First-principles data

Compound  Case  Theory  Remark  Result
t-ZrO2 (110) slab in vacuum (P42/nmc, 6 cation layers)  planes indexed in a 3.6 × 3.6 × 5.2 Å lattice, (2×1) surface mesh, bare surfaces, constrained to retain its symmetry  r2SCAN+rVV10  not checked against measurements; keeps its phase only while its symmetry is held  cation Bader charge averaged over cation layer 1 on both sides (layer 1 = outermost) 2.60 e; cation Bader charge averaged over cation layer 2 on both sides (layer 1 = outermost) 2.67 e; cation Bader charge averaged over cation layer 3 on both sides (layer 1 = outermost) 2.68 e
the Σ33 (225)[1-10] symmetric tilt grain boundary in fcc Cu  -  RPBE  the same calculation in r2SCAN missed its lab check; may depend on the cell's size  GB energy 0.480 J/m2